Calculated properties

underdense amorphous InGaZnO4 of density 5.24 g/cm³, Zn atom (bonded to 4 O at 1.89 to 2.11 Å), pristine structure from quench run 6 by r2SCAN (remark: such values missed their lab check; a learned potential made the glass; the sign means little, as η is near 1) → quadrupole coupling C_Q of ⁶⁷Zn 27.4 MHz, field-gradient asymmetry η 0.96